Calculations on the (116) surface of ScPt₅Ge (#139) with DFT (r2SCAN) yield a work function of 5.04 eV.
With DFT (r2SCAN), we obtain for the (100) surface of Sc₅Ge₄ (#62) a work function of 3.70 eV.
With DFT (r2SCAN), we obtain for the (0001) surface of CsAcTh2Te4 (R-3m) a work function of 1.50 eV.
With DFT (r2SCAN), we obtain for the (100) surface of MnAl (#2) a work function of 4.25 eV.
Calculations on the (102) surface of NiRhAl₂ (#123) (non-spin-polarized) with r2SCAN+rVV10 yield a work function of 4.98 eV.
With DFT (r2SCAN), we obtain for the (101) surface of BaPdPtIn2 (P4/nmm) a work function of 2.67 eV.
With DFT (r2SCAN), we obtain for the (101̄7) surface of Zr₃Ta₂N₄ (#194) a work function of 3.32 eV.
Calculations on the (0001) surface of La₂Pt₆Si (#166) with DFT (LDA) yield a work function of 4.89 eV.
With DFT (r2SCAN), we obtain for the (001) surface of Ti₂VN₃ (#71) a work function of 2.85 eV.
Calculations on the (101) surface of Mn₅Co₆Si (#71) with DFT (r2SCAN) yield a work function of 4.26 eV.
With DFT (r2SCAN), we obtain for the (021) surface of ErNi₂B₂ (#15) (non-spin-polarized) a work function of 4.16 eV.
With r2SCAN+D4, we obtain for the (0001) surface of PtTe (R-3m) a work function of 4.72 eV.
With DFT (r2SCAN), we obtain for the (111) surface of ThAl₃ (#221) a work function of 3.71 eV.
Calculations on the (205̄) surface of Lu₄Hf₆Ga₂N₅ (#12) with DFT (PBEsol) yield a work function of 3.49 eV.
Calculations on the (001) surface of Nb₄N₅ (#87) with DFT (PBEsol) yield a work function of 3.36 eV.
With DFT (r2SCAN), we obtain for the (111) surface of TaNiPt2 (I4/mmm) (no spin) a work function of 4.69 eV.